At the r²SCAN level, Co3PtNi2 (space group I41/amd, No. 141) (remark: doubtful: it includes the strain energy of another functional's geometry) shows a formation energy from the elements of -0.06 eV per atom.